Computed values

PET-OMat-S (machine-learned potential) run on ordered Sc₀.₆In₀.₄N in C2/m, (100) face, d_slab = 9.3 Å finished: E_surf = 2.1 J/m2
DFT-r2SCAN run on PbSnSeTe in R3m, Sb substituting for Sn, 1 in 7 (remark: doubtful: the cells may differ in a second way, such as a distortion that only some of them made, so their differences needn't come from the stated change) finished: theoretical maximum bandgap in the neighbourhood of the Fermi energy = 0.485 eV
AM05 run on tetragonal WO3 in P4/ncc, Nb substituting for W, 1 in 8 finished: theoretical electronic gap between occupied and empty levels = 0.000 eV
PBE+D3(BJ) run on Mo3 Re1 S8 in Imm2, neutral vacant molybdenum site (site 1 of 2), 24-atom supercell, referenced to the pure elements finished: E_f = 6.3 eV
DFT-PBEsol run on L12 MnNi₃ finished: magnetic moment = 1.2 Bohr magnetons per atom; vs experimental value: saturation moment per atom 1.02 μB (atomically ordered)
DFT-PBE run on Al2 As2 Ga1 P1 in Cm, (010) face, d_slab = 4.0 Å finished: IP = 5.6 eV
HSE06@PBE run on Cl1 Cs1 O3 in Pmn2₁, (100) face, d_slab = 9.8 Å finished: theoretical E_gap = 6.5 eV
DFT-PBEsol run on Sm-type Li, substitutional scandium (site 2 of 2), 1-in-48 replacement finished: DOS near E_F (about ±0.4 eV) = 0.524 states/eV per atom
DFT-PBEsol run on Ba1 Cl8 La2 in C2/m finished: cell parameter a = 8.637 Å, b lattice parameter = 12.68 Å, lattice constant c = 5.403 Å, volumetric mass density = 4.035 g/cc, average distance from each atom to its closest neighbor = 2.889 Å, β (conventional cell) = 103.6 degrees
PW91 run on Al3 Ga1 P1 Sb3 in Cm, (010) face, d_slab = 10.6 Å finished: IP = 4.8 eV
DFT (LDA) run on Ge1 S4 Sb2 in R3m, arsenic at the sulfur position (site 3 of 4), 1-in-16 replacement finished: energy of substitution = 0.9 eV
DFT-PBEsol run on C3 N1 Ti4 in Pm3̄m, bismuth at the titanium position (next to 4 C and 2 N), 1-in-16 replacement finished: DOS near E_F (about ±0.4 eV) = 0.275 states/eV per atom
DFT-r2SCAN run on zincblende Si₀.₅Ge₀.₅ finished: B_0 = 85 GPa
DFT-PBE run on Ge3SiO8 in P2, neutral F interstitial, 24-atom cell finished: maximum displacement of a host atom from its unrelaxed position = 0.582 Å
SevenNet-0 (machine-learned potential) run on HfZrGe2O8 in I-4m2, neutral Zr-on-Ge antisite (site 2 of 2), 36-atom cell, from the pure elements finished: E_f = -2.5 eV
DFT-r2SCAN run on beta-PdZn in P4/mmm finished: DOS near E_F (about ±0.2 eV) = 0.214 states/eV per atom, average Fermi velocity = 11.02 10⁵ m/s